Simulation summary

free-standing (100) slab of cubic (Fm-3m) HfO₂ with 2 cation layers, no adsorbates, symmetry imposed by HSE06 on r²SCAN+rVV10 geometries (remark: this method missed its lab check; keeps its phase only while its symmetry is held; the k-mesh can miss a band edge) -> ionisation energy from the bulk band edge (mean of both faces) 9.43 eV
adsorbed Al(iPr-MeAMD)(C₂H₅)₂ on CoAl(110) with both Al and Co in the top layer, iPr-amd: N,N'-diisopropylacetamidinate by rev-vdW-DF2 (remark: some starts fell apart, so it may be short-lived) -> aluminum–nitrogen bond length in the adsorbate 2.21 angstrom, maximum C–N bond distance in the adsorbate 1.51 angstrom
shandite-type Sn₂Ni₃S₂ (R3̄m, #166), r2SCAN lattice parameters and atomic positions by HSE06 + Boltzmann transport with a constant mean free path (remark: not checked against measurements) -> Δρ⊥/ρ0 (orbital, averaged over three axes, Bλ = 100 T·nm) 1.4 %, Δρ⊥/ρ0 (orbital, averaged over three axes, Bλ = 1000 T·nm) 47 %, orbital contribution to the longitudinal magnetoresistance at Bλ = 100 T nm, averaged over x, y and z 1.1 %, orbital contribution to the longitudinal magnetoresistance at Bλ = 1000 T nm, averaged over x, y and z 26 %
dissociative ionization of gaseous Rh(CO)(N₂) by electron impact to give Rh(N₂) + CO⁺ + 2 e⁻ by r²SCAN-D4//ωB97X-D3(BJ) (remark: not checked against measurements) -> thermochemical onset at 0 K 16.22 eV
ZnTe, B at the Te position (B_Te), μi = μi(pure element) for every species by r²SCAN+rVV10 with HSE06 band edges (remark: not checked against measurements) -> formation energy (EF = Eg/2) 4.58 eV, defect charge state q (EF at midgap) -2 e
a-Ga-Zn-O (cation ratio Ga:Zn = 1:2), O atom (bonded to 1 Ga and 3 Zn at 1.84 to 2.45 Å), quenched sample no. 2, free of defects by r²SCAN with semicore states (remark: such values missed their lab check; a learned potential made the glass) -> ¹⁷O quadrupolar coupling constant C_Q -3.94 MHz
ML WS₂/ML Ga₂S₃ vdW heterostructure (Ga₂S₃ in the polar α-In₂Se₃ phase), commensurate 2×2/√3×√3 heterobilayer, twist angle 30°, strain applied to the polar layer, whose dipole points away from WS₂ on its 6-fold coordinated face by HSE06 on r²SCAN+rVV10 geometries (remark: not checked against measurements) -> E_VBM(WS₂) − E_VBM(polar layer) 1.490 eV, valence-band maximum (VBM) energy of WS₂ aligned to the vacuum beneath the polar layer -4.544 eV, conduction band edge difference (WS₂ minus polar layer) 1.203 eV, WS₂ CBM referenced to the vacuum level on the polar-layer side -2.215 eV
hydrogenated amorphous silicon, with 10% H (modelled as H12Si108), one N2 molecule, at one cell's bottleneck, in a ring of 16 Si atoms, centred 1.34 Å from the nearest atom of the undisturbed glass, closest contact N to H 2.07 Å, at the transition state by r²SCAN+rVV10 (remark: a learned potential made the glass; for the intact gas, which may also react with the glass) -> highest harmonic normal-mode frequency of the gas species with the glass network fixed 2440 cm⁻¹, guest harm. vib. freq. (2nd highest, glass fixed) 270 cm⁻¹, harmonic wavenumber ν̃ of the 3rd highest guest mode in a rigid glass matrix 190 cm⁻¹, 4th highest harmonic eigenfrequency of the guest with the glass immobilised 180 cm⁻¹, 5th highest harmonic eigenfrequency of the guest with the glass immobilised 140 cm⁻¹
the aqueous equilibrium [PtCl5(H2O)]⁻ + Cl⁻ ⇌ [PtCl6]²⁻ + H2O by LC-ωPBE-D3(BJ)/SMD//B3LYP-D4 with no outer waters (remark: the same calculation in ωB97M-V/SMD missed its lab check; the method's mean absolute error on like measurements is 8.8 log units) -> binding constant expressed as log10 K at 25 °C 8.8
AlN, Cd at the Al position (Cd_Al), most stable geometry for each charge state by DD-r²SCAN (remark: not checked against measurements) -> lowest eigenvalue of the elastic dipole tensor in charge state -1, with the Fermi level at the VBM (positive for lattice expansion) 8.3 eV, intermediate principal value of the force dipole tensor (elastic dipole, positive for dilation of the crystal) in the -1 charge state, EF at the valence band top 17.9 eV, largest principal value of the elastic dipole tensor in charge state -1 with the Fermi level at the VBM (positive for lattice expansion) 17.9 eV
AlNi (Pm3̄m, #221), cleavage along the (310) plane by r2SCAN (remark: this method missed its lab check; r2SCAN probably overstates the clean faces' magnetism; leaves out plastic flow and lattice trapping) -> Griffith K_Ic for the least tough crack-front direction 0.99 MPa m^0.5, maximum Griffith mode-I fracture toughness over crack-front directions 1.06 MPa m^0.5
Si, Si–Sn defect pair (Siᵢ–Sn_Si), +1 charge state, S = 1/2, symmetry close to Cs by PBEsol on HSE06 geometries (remark: this charge is never the stable one) -> summed spin population Σρ(Si) 0.99 electrons, summed spin population Σρ(Sn) 0.01 electrons